Computed values

LaPt4Ni in P6/mmm / HSE / C33: 321.3 GPa / C44: 77.90 GPa / isotropic Poisson ratio (VRH): 0.320 / polycrystalline P-wave velocity: 4.337 km/s / transverse acoustic velocity vT in polycrystalline form: 2.230 km/s / θD^el: 285.7 K
trigonal HfNbCN in P3m1, no. 156 / GGA-PBEsol / C33: 588.6 GPa / C44: 118.3 GPa / isotropic Poisson ratio (VRH): 0.268 / polycrystalline P-wave velocity: 6.773 km/s / transverse acoustic velocity vT in polycrystalline form: 3.813 km/s / θD^el: 564.1 K
hexagonal YPd₂Si in P6₃/mmc, no. 194 / GGA-PBEsol / C33: 175.5 GPa / C44: 53.86 GPa / isotropic Poisson ratio (VRH): 0.325 / polycrystalline P-wave velocity: 5.079 km/s / transverse acoustic velocity vT in polycrystalline form: 2.586 km/s / θD^el: 331.9 K
tetragonal La₄AgIn in P4/mmm, no. 123 / GGA-PBEsol / C33: 30.35 GPa / C44: 20.34 GPa / isotropic Poisson ratio (VRH): 0.296 / polycrystalline P-wave velocity: 2.691 km/s / transverse acoustic velocity vT in polycrystalline form: 1.448 km/s / θD^el: 156.2 K